DFT results

According to r²SCAN+rVV10, cubic ZnAl2O4 (100)/cubic Ge (100), coincidence cell 2 has an interfacial work of separation of 1.83 J m⁻², a shortest interatomic distance across the interface of 1.84 angstrom and an interface dipole potential step ΔV of 1.38 eV.

According to r²SCAN+rVV10, Sr(111) on Mo2C(110) (ζ-Fe2N structure) has an interfacial work of separation of 2.23 J m⁻², a contact angle of 0 degrees and a separation between the metal and substrate slabs of 2.10 angstrom.

According to r²SCAN+rVV10, cubic Co2MnSi (111)/fcc Cu (111), coincidence cell 2 has an interfacial work of separation of 3.59 J m⁻², a shortest interatomic distance across the interface of 2.23 angstrom and a contact potential difference (CPD) of -1.29 eV.

According to r²SCAN+rVV10, hexagonal SrIn2P2 (0001)/cubic CaO (100) has an interfacial work of separation of 0.673 J m⁻², a shortest interatomic distance across the interface of 2.21 angstrom and an interface dipole potential step ΔV of 2.56 eV.